Computed values

Q: What does DFT (PBEsol) give for tetragonal Pd2CuZn5 (#139)?
A: The electron-phonon resistivity at 300 K is 8 μΩ·cm.

Q: What does DFT (PBEsol) give for TaZrVN3 (P3) (on the lattice of TaNbVN3)?
A: The electron-phonon resistivity at 300 K is 37 μΩ·cm.

Task: estimate the DFT (PBEsol) result for tetragonal YZr2Rh (#99) (remark: doubtful).
Answer: electron-phonon resistivity at 300 K 105 μΩ·cm

Task: estimate the r2SCAN meta-GGA result for tetragonal RuIr3 (#139).
Answer: electron-phonon resistivity at 300 K 6 μΩ·cm

Task: estimate the DFT (PBEsol) result for orthorhombic NiPd5GeSi2 (#38).
Answer: electron-phonon resistivity at 300 K 19 μΩ·cm

Task: estimate the DFT (PBEsol) result for Ti3TaGe2 (P-3m1).
Answer: electron-phonon resistivity at 300 K 47 μΩ·cm

Q: What does r2SCAN meta-GGA give for tetragonal HfTiRh6 (#123)?
A: The electron-phonon resistivity at 300 K is 14 μΩ·cm.

Q: What does DFT (PBEsol) give for cubic MgZrPtAg (#216)?
A: The electron-phonon resistivity at 300 K is 44 μΩ·cm.

Task: estimate the r2SCAN meta-GGA result for ZrNb5N6 (P-6m2).
Answer: electron-phonon resistivity at 300 K 29 μΩ·cm

Task: estimate the DFT (PBEsol) result for Ti2Nb3 (R-3m) (remark: doubtful).
Answer: electron-phonon resistivity at 300 K 58 μΩ·cm

Q: What does r2SCAN meta-GGA give for tetragonal Ti2V2Au (#139)?
A: The electron-phonon resistivity at 300 K is 51 μΩ·cm.

Task: estimate the DFT (PBEsol) result for cubic YScZnIn (#216) (remark: doubtful).
Answer: electron-phonon resistivity at 300 K 38 μΩ·cm

Task: estimate the DFT (PBEsol) result for tetragonal WNi2Al (#123).
Answer: electron-phonon resistivity at 300 K 18 μΩ·cm

Q: What does DFT (PBEsol) give for tetragonal Hf2TaC3 (#139)?
A: The electron-phonon resistivity at 300 K is 15 μΩ·cm.

Q: What does DFT (PBEsol) give for HfTiN2 (P-3m1)?
A: The electron-phonon resistivity at 300 K is 17 μΩ·cm.

Task: estimate the DFT (PBEsol) result for orthorhombic Ta2HfC3 (#71) (cell parameters taken from Ta2TiC3).
Answer: electron-phonon resistivity at 300 K 12 μΩ·cm